DFT-PBEsol gives neutral Ti on the Ga site (Ti_Ga) in MgTi2FeIr2Ga2 (P-4m2) (32-atom cell, from the pure elements) an E_form of 0.09 eV.
rVV10 predicts that a two-dimensional (2D) nanosheet of InTaOBr4 (C2) (2 layers) has a computed energy gap of 0.97 eV.
DFT (r2SCAN) gives a (11-20) film of Pt7Ni2 (about 7 Å thick ({211} on the underlying cubic axes)) a magnetization M of 0.47 μ_B/atom.
DFT-PBEsol gives a neutral Co vacancy in Co2AlGe2 (P-3m1) (30-atom cell, from the pure elements) an E_form of 0.88 eV.
r²SCAN+D3(BJ) gives Mg substituting for Li (next to 4 Li and 4 Si) in Li2ZnSi (F-43m) (1 in 16) a computed energy separation between the highest filled and lowest empty states of 0.000 eV.
vdW-DF-C09 predicts that the (110) face of Zr2Ta2Rh (I4/mmm) (9.4 Å film) has an electronic DOS in a window of about ±0.2 eV centered on the Fermi energy of 0.936 states/eV per atom.
DFT-PBEsol predicts that a Li substitutional on Au (Li_Au) in SrMgAu2Ge2 (C2/m) (1 in 8) (remark: doubtful) has an electronic DOS in a window of about ±0.4 eV centered on the Fermi energy of 0.392 states/eV per atom.
MACE-MPA-0 (machine-learned potential) gives neutral Si on the Ge site (Si_Ge) (site 4 of 7) in Sn3Ge7Si6 (R3m) (48-atom cell, from the pure elements) an E_form of 0.08 eV.
SevenNet-l3i5 (machine-learned potential) gives the (11-20) face of AgAuAl2O4 (P-6m2) (7.2 Å film) a surface energy σ of 1.11 J m-2.
DFT (r2SCAN) gives Ca3Zr3Te3S2O16 (P1) (middle pair) a binding energy Eb of the defect pair (negative for attraction) of -0.110 eV.
DFT (r2SCAN) gives Ta substituting for Zr (site 1 of 2) in Zr2Pt2Se7Te (P3m1) (1 in 6) (remark: doubtful: it includes the strain energy of another functional's geometry) a substitution energy of 2.35 eV.
PET-MAD-S 1.6 (machine-learned potential) gives PdPt2F9 (P321) (remark: doubtful: the cell and its end members may not have kept one structure) a PdF3–PtF3 mixing energy (P321 endmembers as reference) of -72.29 meV/atom.